Simulation summary

crystal; space group; theory; bulk modulus K [GPa]
monoclinic Zn6CuPt2; C2/m, #12; r2SCAN; 146
tetragonal AlMnIr2; P4/mmm, #123; r2SCAN; 231
rhombohedral GaAlB2O6; R-3, #148; r2SCAN; 221
C5H6N3Br; P-1; r2SCAN+rVV10; 11
monoclinic CoGd2Si2; C2/m, #12; r2SCAN; 88
monoclinic Al2Bi5O12; C2/m, #12; r2SCAN; 131
rhombohedral Al4Ir3; R-3m, #166; r2SCAN; 201
monoclinic Ga2Mn2Y2C; C2/m, #12; r2SCAN; 85
tetragonal PtPd3Hf2; P4mm, #99; r2SCAN; 180
hexagonal Ir6MoNb; P-6m2, #187; r2SCAN; 351
hexagonal MnSr3N3; P63/m, #176; r2SCAN; 62
tetragonal BiAlNi2Hf2; I-42d, #122; r2SCAN; 130
tetragonal Sn3GaRh4La2; P-4m2, #115; r2SCAN; 120
trigonal HfRb2F6; P-3m1, #164; r2SCAN; 28
orthorhombic Pt3PdW2; Pmm2, #25; r2SCAN; 302
trigonal Al6Ag3Co; P3m1, #156; r2SCAN; 111